Q: What does r²SCAN give for Er5Pd2Te (I4/mcm)?
A: The ρ_calc is 9.90 g/cc, the decomposition energy ΔE_d (compound minus competing phases) is 25 meV per atom and the DOS(E_F) is 0.72 per eV per atom.

Task: estimate the r²SCAN result for Y2Zn7Al (P-4m2).
Answer: ρ_calc 6.18 g/cc, decomposition energy ΔE_d (compound minus competing phases) 4 meV per atom, E_coh 2.60 eV atom⁻¹ and DOS(E_F) 0.42 per eV per atom

Q: What does r²SCAN+rVV10 give for CuSnPSe (R3m)?
A: The ρ_calc is 5.34 g/cc, the decomposition energy ΔE_d (compound minus competing phases) is 86 meV per atom, the E_coh is 3.69 eV atom⁻¹ and the DOS(E_F) is 0.05 per eV per atom.

Task: estimate the r²SCAN+rVV10 result for Y2Rh3Sn5 (Cmc21).
Answer: ρ_calc 8.64 g/cc, decomposition energy ΔE_d (compound minus competing phases) -18 meV per atom, E_coh 5.14 eV atom⁻¹ and DOS(E_F) 0.39 per eV per atom

Q: What does r²SCAN give for wurtz-stannite Cu2MgSiS4?
A: The ρ_calc is 3.43 g/cc, the decomposition energy ΔE_d (compound minus competing phases) is 2 meV per atom and the E_coh is 4.09 eV atom⁻¹.
Experiment gives it a density of 3.392 g/cm³ (orthorhombic, from X-ray cell).

Task: estimate the r²SCAN+rVV10 result for RbCu2I3 (Pnma).
Answer: ρ_calc 4.93 g/cc, decomposition energy ΔE_d (compound minus competing phases) 7 meV per atom and E_coh 2.92 eV atom⁻¹

Q: What does r²SCAN give for Ca12Ga14O33 (I-4)?
A: The ρ_calc is 3.59 g/cc, the decomposition energy ΔE_d (compound minus competing phases) is 42 meV per atom and the E_coh is 5.25 eV atom⁻¹.

Task: estimate the r²SCAN+rVV10 result for CaLaMgTaO6 (P21).
Answer: ρ_calc 6.53 g/cc, decomposition energy ΔE_d (compound minus competing phases) -29 meV per atom and E_coh 6.83 eV atom⁻¹